Simulation summary

compound; system; theory; remark; result
NiCl2* on Al/Ni-terminated NiAl(110) precovered with 7.5 Cl*/nm²; supercell area of 0.94 nm²; rev-vdW-DF2; an adsorbed state may be short-lived; "net adsorbate charge (Bader partitioning of the electron density) -1.05 e; Δφ on adsorption 0.45 eV; highest harmonic wavenumber of the adsorbate 407 1/cm"
atomic H adsorbed on Co/Si-terminated CoSi(100) precovered with 2.6 acac per nm²; 1.56 nm² cell, acac: acetylacetonate; rev-vdW-DF2; -; "net adsorbate charge (Bader partitioning of the electron density) -0.25 e; Δφ on adsorption -0.01 eV; highest harmonic wavenumber of the adsorbate 1392 1/cm"
WCl5 adsorbed on bare GaN(10-10); coverage 1.01 per nm², intact; r2SCAN+rVV10; at best metastable, as a reacted form is lower in r2SCAN+rVV10; "Bader net charge on the adsorbed molecule or its fragments -0.45 e; vacuum level shift upon adsorption 0.81 eV; absolute Hirshfeld spin moment of the adsorbate 0.84 Bohr magnetons"
fluorinated α-Al2O3(0001) (5.1 nm⁻² terminal F, 5.1 nm⁻² bridging F) with adsorbed CO; not dissociated, surface concentration 0.73E14 cm-2; r2SCAN+rVV10; -; "Bader net charge on the adsorbed molecule or its fragments 0.01 e; vacuum level shift upon adsorption -0.51 eV"
COOH on Ru(0001) precovered with C10H14 (p-cymene) at 0.6 per nm²; 1.59 nm² cell, cymene: p-cymene; rev-vdW-DF2; -; "net adsorbate charge (Bader partitioning of the electron density) -0.45 e; Δφ on adsorption 0.11 eV; highest harmonic wavenumber of the adsorbate 3530 1/cm"
NH2 adsorbed on Ir(211) already carrying 14.6 F adatoms per square nanometre; supercell area of 1.09 nm²; rev-vdW-DF2; "the layer rearranges into a higher form than its reference, and a lower one may exist; the layer has a lower arrangement that the search missed"; "net adsorbate charge (Bader partitioning of the electron density) -0.01 e; Δφ on adsorption -0.74 eV; highest harmonic wavenumber of the adsorbate 3378 1/cm"
SiH2I_ad on the Si termination of tetragonal WSi2(112) already bearing O adatoms at an areal density of 12.9 nm⁻²; supercell area of 1.24 nm²; rev-vdW-DF2; "the surface itself rearranges; may include a further rebuilding of the surface"; "net adsorbate charge (Bader partitioning of the electron density) -0.01 e; Δφ on adsorption -0.43 eV; highest harmonic wavenumber of the adsorbate 2180 1/cm"
CHCHNH* on Co/Si-terminated CoSi2(110); -; rev-vdW-DF2; -; "net adsorbate charge (Bader partitioning of the electron density) -1.33 e; adsorption-induced work function shift Δφ for a surface area of 1.21 nm² per adsorbate -0.64 eV; highest harmonic wavenumber of the adsorbate 3353 1/cm"
H adatom on Al/Co-terminated CoAl(110) with 13.2 Al per nm² preadsorbed; supercell area of 0.91 nm²; rev-vdW-DF2; the surface itself rearranges; "net adsorbate charge (Bader partitioning of the electron density) -0.79 e; Δφ on adsorption -0.02 eV; highest harmonic wavenumber of the adsorbate 1060 1/cm"
Zr(CH3O)(MeCp)(CH3) adsorbed on Al-terminated D023-ZrAl3(110); -; rev-vdW-DF2; -; "net adsorbate charge (Bader partitioning of the electron density) -0.46 e; adsorption-induced work function shift Δφ for a surface area of 2.45 nm² per adsorbate -0.44 eV; highest harmonic wavenumber of the adsorbate 3145 1/cm"
SiHMe3 adsorbed on bare Cu2O(111); not dissociated, surface concentration 0.81E14 cm-2; r2SCAN+rVV10; at best metastable, as a reacted form is lower in r2SCAN+rVV10; "Bader net charge on the adsorbed molecule or its fragments 0.09 e; vacuum level shift upon adsorption -0.69 eV"
CH3CH(CH3)OH adsorbed on Mo(110) precovered with 8.0 Cl per nm²; 1.12 nm² cell; rev-vdW-DF2; the layer rearranges into a higher form than its reference, and a lower one may exist; "net adsorbate charge (Bader partitioning of the electron density) 0.04 e; Δφ on adsorption -0.35 eV; highest harmonic wavenumber of the adsorbate 3099 1/cm"
Al(C2H5)Cl on the θ-CuAl2(101) surface terminated by Al and Cu; -; rev-vdW-DF2; -; "net adsorbate charge (Bader partitioning of the electron density) 0.14 e; adsorption-induced work function shift Δφ for a surface area of 1.41 nm² per adsorbate -0.11 eV; highest harmonic wavenumber of the adsorbate 2978 1/cm"
Ge(100)-(2×1) with one OH and one H on each dimer (OH all on the same side of the row) and adsorbed XeF2; not dissociated, surface concentration 0.78E14 cm-2; r2SCAN+rVV10; at best metastable, as a reacted form is lower in r2SCAN+rVV10; "Bader net charge on the adsorbed molecule or its fragments -0.02 e; vacuum level shift upon adsorption 0.15 eV"
SiH3 adsorbed on F-precovered (16.3 nm⁻²) Si-terminated NbSi2(10-12); supercell area of 1.53 nm²; rev-vdW-DF2; "the surface itself rearranges; the layer rearranges into a higher form than its reference, and a lower one may exist; the layer has a lower arrangement that the search missed; may include a further rebuilding of the surface"; "net adsorbate charge (Bader partitioning of the electron density) 0.39 e; Δφ on adsorption -0.18 eV; highest harmonic wavenumber of the adsorbate 2236 1/cm"
Zr(NMe2)4 adsorbed on fluorinated rutile SnO2(110), with 4.7 terminal F and 4.7 bridging F per nm²; not dissociated, surface concentration 0.78E14 cm-2; r2SCAN+rVV10; "a lower structure may have been missed; at best metastable, as a reacted form is lower in r2SCAN+rVV10"; "Bader net charge on the adsorbed molecule or its fragments 1.75 e; vacuum level shift upon adsorption -4.24 eV; absolute Hirshfeld spin moment of the adsorbate 1.99 Bohr magnetons"
pyridine adsorbed on amorphous Si3N4 with 4.3 F and 4.3 NH per nm²; not dissociated, surface concentration 0.86E14 cm-2; r2SCAN+rVV10; "one small patch, and a learned potential made the glass; the surface is metastable, as it has a lower form"; "Bader net charge on the adsorbed molecule or its fragments 0.03 e; vacuum level shift upon adsorption -1.30 eV"
atomic Cl adsorbed on Si-terminated Mo3Si(110) precovered with 7.4 Br per nm²; 1.35 nm² cell; rev-vdW-DF2; -; "net adsorbate charge (Bader partitioning of the electron density) -0.71 e; Δφ on adsorption 0.02 eV; highest harmonic wavenumber of the adsorbate 289 1/cm"
Ni(CO)4 adsorbed on the Ni/Si-terminated (111) surface of NiSi precovered with Ni at 7.8 nm⁻²; supercell area of 1.16 nm²; rev-vdW-DF2; "an adsorbed state may be short-lived; it may split as it lands"; "net adsorbate charge (Bader partitioning of the electron density) -0.66 e; Δφ on adsorption 0.31 eV; highest harmonic wavenumber of the adsorbate 2053 1/cm"
C2H4 on the aminated (001) surface of monoclinic HfO2, carrying 3.8 bridging NH2 and 3.8 bridging OH groups per nm²; not dissociated, surface concentration 0.95E14 cm-2; r2SCAN+rVV10; the surface is metastable, as it has a lower form; "Bader net charge on the adsorbed molecule or its fragments 0.00 e; vacuum level shift upon adsorption -0.03 eV"
Sc(acac)3 adsorbed on Al/Sc-terminated Al3Sc(111) precovered with 6.9 H per nm²; 2.03 nm² cell, acac: acetylacetonate; rev-vdW-DF2; the search may have missed a lower arrangement of the layer; "net adsorbate charge (Bader partitioning of the electron density) -3.12 e; Δφ on adsorption -1.03 eV; highest harmonic wavenumber of the adsorbate 3117 1/cm"
H2 adsorbed on Ni-precovered (13.0 nm⁻²) Si-terminated NiSi2(111); supercell area of 1.15 nm²; rev-vdW-DF2; -; "net adsorbate charge (Bader partitioning of the electron density) -0.01 e; Δφ on adsorption -0.20 eV; highest harmonic wavenumber of the adsorbate 3074 1/cm"
Ir(CH2CHCH) adsorbate on the Si-terminated (011) surface of IrSi (axis setting b < a < c) precovered with 2.5 Cl atoms per nm²; supercell area of 1.57 nm²; rev-vdW-DF2; -; "net adsorbate charge (Bader partitioning of the electron density) -1.21 e; Δφ on adsorption -0.32 eV; highest harmonic wavenumber of the adsorbate 3090 1/cm"
SiHMe3 adsorbed on hydroxylated bixbyite Y2O3(111), with 3.1 bridging OH per nm²; not dissociated, surface concentration 0.52E14 cm-2; r2SCAN+rVV10; at best metastable, as a reacted form is lower in r2SCAN+rVV10; "Bader net charge on the adsorbed molecule or its fragments -0.04 e; vacuum level shift upon adsorption -0.18 eV"
surface-bound Ni(CH3C(O)CHC(CH2)O) on Ni2Al3 (10-11), Al-terminated; -; rev-vdW-DF2; -; "net adsorbate charge (Bader partitioning of the electron density) -4.47 e; adsorption-induced work function shift Δφ for a surface area of 1.21 nm² per adsorbate -0.02 eV; highest harmonic wavenumber of the adsorbate 3034 1/cm"
SiH2SiH2/ScSi(010) (Sc/Si-terminated, axis convention c < a < b); -; rev-vdW-DF2; -; "net adsorbate charge (Bader partitioning of the electron density) -1.26 e; adsorption-induced work function shift Δφ for a surface area of 1.16 nm² per adsorbate 1.07 eV; highest harmonic wavenumber of the adsorbate 2011 1/cm"
EtOH adsorbed on bare IrO2(110); coverage 0.83 per nm², intact; r2SCAN+rVV10; "the thin slab distorts; at best metastable, as a reacted form is lower in r2SCAN+rVV10"; "Bader net charge on the adsorbed molecule or its fragments 0.26 e; ΔΦ -0.90 eV"
Si2H6 adsorbed on Ru/Si-terminated CsCl-type RuSi(110) precovered with 6.2 CO per nm²; 0.97 nm² cell; rev-vdW-DF2; "an adsorbate has partly split; an adsorbed state may be short-lived; it may split as it lands"; "net adsorbate charge (Bader partitioning of the electron density) 0.23 e; Δφ on adsorption -0.29 eV; highest harmonic wavenumber of the adsorbate 2160 1/cm"
TiCpCl3 adsorbed on Si-terminated C54-TiSi2(111) precovered with 8.8 Si per nm²; supercell area of 1.36 nm²; rev-vdW-DF2; -; "net adsorbate charge (Bader partitioning of the electron density) -0.08 e; Δφ on adsorption -0.28 eV; highest harmonic wavenumber of the adsorbate 3162 1/cm"
ZnEt2 adsorbed on bare monoclinic ZrO2(001); not dissociated, surface concentration 0.93E14 cm-2; r2SCAN+rVV10; the surface is metastable, as it has a lower form; "Bader net charge on the adsorbed molecule or its fragments 0.05 e; vacuum level shift upon adsorption -0.61 eV"
additional B adatom on Rh(111) already carrying 23.5 B atoms/nm²; supercell area of 1.57 nm²; rev-vdW-DF2; "the surface itself rearranges; the layer has a lower arrangement that the search missed; the search may have missed a lower arrangement of the layer"; "net adsorbate charge (Bader partitioning of the electron density) -0.09 e; Δφ on adsorption -0.02 eV; highest harmonic wavenumber of the adsorbate 991 1/cm"
Ti(C6H6)2(NH3) adsorbed on N/Ti-terminated TiN(100); -; rev-vdW-DF2; -; "net adsorbate charge (Bader partitioning of the electron density) -0.03 e; adsorption-induced work function shift Δφ for a surface area of 1.34 nm² per adsorbate -0.85 eV; highest harmonic wavenumber of the adsorbate 3470 1/cm"